{"formula": "Y8Te3", "sg": "R-3m", "xc": "SevenNet-0 (machine-learned potential)", "bulk modulus [GPa]": 49}
{"formula": "Ti₅WNi₄", "sg": "#123", "xc": "MACE-MPA-0 (machine-learned potential)", "bulk modulus [GPa]": 144}
{"formula": "Ti₃Zr₃VBi₂", "sg": "#189", "xc": "PET-OMat-S (machine-learned potential)", "bulk modulus [GPa]": 93}
{"formula": "LaAuSe₂", "sg": "#7", "xc": "MACE-MPA-0+D3(BJ) (machine-learned potential)", "bulk modulus [GPa]": 32}
{"formula": "CaH₂F₄", "sg": "#70", "xc": "PBEsol", "bulk modulus [GPa]": 59}
{"formula": "ZrHfSnSe₆", "sg": "#156", "xc": "rev-vdW-DF2", "bulk modulus [GPa]": 33}
{"formula": "Co₂BiSbO₈", "sg": "#71", "xc": "MACE-MPA-0 (machine-learned potential)", "bulk modulus [GPa]": 121}
{"formula": "Mg₄Rh₂PtAu", "sg": "#166", "xc": "PET-OMAD-S (machine-learned potential)", "bulk modulus [GPa]": 118}